DFT-r2SCAN run on TiNiGe half-Heusler finished: ρ_calc = 6.71 g/cm³, energy above the lowest-energy combination of other phases = -140 meV atom⁻¹, cohesive energy = 5.15 eV per atom; vs experimental value: TiNiGe (NiTiSi type, Pnma): density 7.11 g/cm³ (293 K, X-ray density, X-ray diffraction)
r²SCAN+rVV10 run on β-Cd3TeO6 finished: ρ_calc = 6.96 g/cm³, energy above the lowest-energy combination of other phases = -52 meV atom⁻¹, cohesive energy = 3.73 eV per atom
r²SCAN+rVV10 run on orthorhombic HgIBr (space group I212121) finished: ρ_calc = 6.16 g/cm³, energy above the lowest-energy combination of other phases = 28 meV atom⁻¹, cohesive energy = 1.64 eV per atom
DFT-r2SCAN run on Rb2HgO2 (space group I4/mmm) finished: ρ_calc = 5.50 g/cm³, energy above the lowest-energy combination of other phases = -248 meV atom⁻¹, cohesive energy = 2.68 eV per atom
DFT-r2SCAN run on rhombohedral V5CN4 (space group R3m) finished: ρ_calc = 6.21 g/cm³, energy above the lowest-energy combination of other phases = 61 meV atom⁻¹, cohesive energy = 6.16 eV per atom, DOS at the Fermi level = 0.25 per eV per atom
r²SCAN+rVV10 run on trigonal Ag2BaSe2 (space group P-3m1) finished: ρ_calc = 6.48 g/cm³, energy above the lowest-energy combination of other phases = 18 meV atom⁻¹, cohesive energy = 3.82 eV per atom
DFT-r2SCAN run on orthorhombic HfCrB2 (space group Amm2) finished: ρ_calc = 9.97 g/cm³, cohesive energy = 6.13 eV per atom, DOS at the Fermi level = 0.072 per eV per atom
r²SCAN+rVV10 run on tetragonal Rb2TaNbN4 (space group I-4) finished: ρ_calc = 5.39 g/cm³, energy above the lowest-energy combination of other phases = 7 meV atom⁻¹, cohesive energy = 5.57 eV per atom
r²SCAN+rVV10 run on La2O2(C4O4) (space group C2/m) finished: ρ_calc = 4.00 g/cm³, cohesive energy = 6.56 eV per atom
DFT-r2SCAN run on orthorhombic Cs2Nb3TcO12 (space group Pmn21) finished: ρ_calc = 4.83 g/cm³, energy above the lowest-energy combination of other phases = 37 meV atom⁻¹, cohesive energy = 5.88 eV per atom
DFT-r2SCAN run on tetragonal YRh2Si2 (space group I4/mmm) finished: ρ_calc = 7.18 g/cm³, energy above the lowest-energy combination of other phases = -103 meV atom⁻¹, cohesive energy = 6.06 eV per atom, DOS at the Fermi level = 0.45 per eV per atom
DFT-PBEsol run on tetragonal LiSrFe4P4 (space group P4/mmm) finished: ρ_calc = 5.21 g/cm³, DOS at the Fermi level = 0.52 per eV per atom
DFT-PBEsol run on LaMg4Pd2Pt2 (space group I4/mmm) finished: ρ_calc = 8.38 g/cm³, DOS at the Fermi level = 0.39 per eV per atom
DFT-r2SCAN run on RbSO2F (space group Cm) finished: ρ_calc = 3.12 g/cm³, energy above the lowest-energy combination of other phases = 77 meV atom⁻¹, cohesive energy = 3.94 eV per atom
DFT-r2SCAN run on BaY2O4 (space group Pnma) finished: ρ_calc = 5.77 g/cm³, energy above the lowest-energy combination of other phases = -29 meV atom⁻¹, cohesive energy = 6.68 eV per atom
r²SCAN+rVV10 run on rhombohedral TaB2PO8 (space group R3) finished: ρ_calc = 3.28 g/cm³, energy above the lowest-energy combination of other phases = 191 meV atom⁻¹, cohesive energy = 6.50 eV per atom
r²SCAN+rVV10 run on orthorhombic Sc(SCN)S (space group Pmmn) finished: ρ_calc = 2.00 g/cm³, energy above the lowest-energy combination of other phases = 178 meV atom⁻¹, cohesive energy = 5.51 eV per atom
DFT-r2SCAN run on tetragonal TaP (space group I41md) finished: ρ_calc = 11.19 g/cm³, energy above the lowest-energy combination of other phases = -189 meV atom⁻¹, cohesive energy = 6.70 eV per atom, DOS at the Fermi level = 0.04 per eV per atom; vs experimental value: density 11.15 g/cm³ (tetragonal)
DFT-r2SCAN run on orthorhombic BaSrBi2 (space group Pmma) finished: ρ_calc = 6.23 g/cm³, energy above the lowest-energy combination of other phases = 32 meV atom⁻¹, cohesive energy = 3.13 eV per atom, DOS at the Fermi level = 0.30 per eV per atom
DFT-r2SCAN run on monoclinic BiTaO4 (space group P2/c) finished: ρ_calc = 9.43 g/cm³, cohesive energy = 6.00 eV per atom; vs experimental value: BiTaO4 (phase not stated): density 9.149 g/cm³ (from XRD lattice parameters)
DFT-r2SCAN run on orthorhombic Li5TiN3 (space group Imm2) finished: ρ_calc = 2.44 g/cm³, energy above the lowest-energy combination of other phases = 5 meV atom⁻¹, cohesive energy = 3.98 eV per atom; vs experimental value: Li5TiN3 (cubic, Ia-3): density 2.3 g/cm³
r²SCAN+rVV10 run on tetragonal MgRhH (space group P4/mmm) finished: ρ_calc = 6.53 g/cm³, energy above the lowest-energy combination of other phases = -47 meV atom⁻¹, cohesive energy = 3.79 eV per atom, DOS at the Fermi level = 0.21 per eV per atom
r²SCAN+D4 run on monoclinic P2SBr2 (space group P2/c) finished: ρ_calc = 2.58 g/cm³, energy above the lowest-energy combination of other phases = 51 meV atom⁻¹
r²SCAN+rVV10 run on tetragonal La2AcTl (space group P4/mmm) finished: ρ_calc = 8.76 g/cm³, energy above the lowest-energy combination of other phases = 52 meV atom⁻¹, cohesive energy = 3.94 eV per atom, DOS at the Fermi level = 1.60 per eV per atom